Calculated properties

According to LDA, MgB4 (Pnma) (window: 700 1400) (remark: with a line 95% as strong at 969 cm⁻¹) has a position of the strongest Raman peak between 700 and 1400 cm⁻¹ of 1143 1/cm.